DFT results

r2SCAN meta-GGA run on hexagonal VNb3S6(10-10) surface [P6322, hexagonal], terminated by half a layer of Nb2S4 over Nb2VS4 finished: vacuum work function = 4.44 eV
r2SCAN meta-GGA run on Heusler SnNi2Sc(100) surface [Fm-3m, cubic], terminated by 2 Ni over ScSn finished: vacuum work function = 4.42 eV
r2SCAN meta-GGA run on orthorhombic In4Pd2Y5(110) surface [Pbam, orthorhombic], terminated by half a layer of In over In, Y, 2 Y, Y, In, 2 In and Pd finished: vacuum work function = 3.84 eV
r2SCAN meta-GGA run on orthorhombic Nb7La8O22(010) surface [Ccc2, orthorhombic], terminated by NbO2 over La2O2 finished: vacuum work function = 2.15 eV
r²SCAN+rVV10 run on monoclinic Cu2Ba3As4(001) surface [C2/m, monoclinic], terminated by As over Ba finished: vacuum work function = 3.53 eV
r2SCAN meta-GGA run on cubic Mn8La21C12Sb7(100) surface [Fm-3m, cubic], terminated by 2 C over 4 La finished: vacuum work function = 2.84 eV
r2SCAN meta-GGA run on monoclinic Cu3Bi2O8(010) surface [P21/c, monoclinic], terminated by Bi over O finished: vacuum work function = 4.21 eV
r2SCAN meta-GGA run on Zr5CuSn3 [P63/mcm], (0001) surface, ending in Zr (out of Zr2Cu) over Zr3Sn3 finished: vacuum work function = 3.33 eV
r2SCAN meta-GGA run on C15 Pt2Sr(110) surface, terminated by Pt over SrPt finished: vacuum work function = 4.26 eV
r2SCAN meta-GGA run on orthorhombic AlPdTm(100) surface [Pnma, orthorhombic], terminated by Tm over Al finished: vacuum work function = 2.98 eV
r2SCAN meta-GGA run on β-PaH3 [Pm-3n], (210) surface, ending in 4 H over PaH finished: vacuum work function = 2.82 eV
r2SCAN meta-GGA run on Ca2Pd2In [C2/c], (001) surface, ending in Ca over 2 Pd finished: vacuum work function = 2.61 eV
r²SCAN+U run on monoclinic WNb9O25(001) surface [C2, monoclinic], terminated by half a layer of O over half a layer of O and W finished: vacuum work function = 7.27 eV
r2SCAN meta-GGA run on NbP [I41md], (101) surface, ending in half a plane of P over P and Nb finished: vacuum work function = 5.25 eV
r2SCAN meta-GGA run on tetragonal ZnFeSc2C(100) surface [P4/mmm, tetragonal], terminated by ScZn over ScFeC finished: vacuum work function = 3.45 eV
r2SCAN meta-GGA run on tetragonal In8CoHo2(001) surface [P4/mmm, tetragonal], terminated by 2 In over Co finished: vacuum work function = 3.97 eV